DFT results

the gas-phase reaction SiH3N(CH3)2 + (CH3)2NNH2 → SiH3NHN(CH3)2 + HN(CH3)2 was studied in r2SCAN-D4//ωB97X-D3(BJ), where its enthalpy change of the reaction at 298 K equals -1.7 kJ/mol.
Within r2SCAN-D4//ωB97X-D3(BJ), the gas-phase ligand exchange Mo(CH2CHCH2)Cp(CO)2 + SiH3N(CH3)2 → Mo(N(CH3)2)Cp(CO)2 + SiH3CH2CHCH2 (remark: not checked against measurements) is found to have an enthalpy change of the reaction at 298 K of 81.4 kJ/mol.
Within r2SCAN-D4//ωB97X-D3(BJ), the gas-phase ligand exchange TiH2I2 + SiH4 → TiH3I + SiH3I (remark: not checked against measurements) is found to have an enthalpy change of the reaction at 298 K of 130.5 kJ/mol.
Within r2SCAN-D4//ωB97X-D3(BJ), the gas-phase formation of AlH(CH3)Br and BBr2CH3 from AlH(CH3)2 and BBr3 via ligand exchange (remark: not checked against measurements) is found to have an enthalpy change of the reaction at 298 K of -119.2 kJ/mol.